Calculated properties

When triclinic TaNb5O15 [P1, no. 1] is calculated with MACE-MPA-0 (machine-learned potential), the K0 is 85 GPa.
We ran r2SCAN on the (001) facet of orthorhombic YSc2N3 [Cmcm, no. 63] (film 9.3 angstroms in thickness) and found that its IP is 3.42 eV.